DFT results

Cu(111) (clean) vs. a-SiO2 (4.1 OH nm⁻²), initial uptake of trihydrido(trimethylamine)aluminium with no inhibitor, precursor pressure at the surface 10 Pa by transition-state theory on optB88-vdW//r2SCAN+rVV10 (no better than guessing on published processes) (remark: r2SCAN+rVV10 missed its lab check on sticking probabilities; first steps on ideal surfaces, not a film's selectivity; one patch of a glass that a learned potential made; the slab has a lower form; this approach missed its lab check on selectivity; uptake on Cu(111) may be too high) -> orders of magnitude by which uptake on Cu(111) is faster than on SiO2 at 150 °C 0.0, orders of magnitude by which uptake on Cu(111) is faster than on SiO2 at 250 °C 0.0, orders of magnitude by which uptake on Cu(111) is faster than on SiO2 at 350 °C 0.0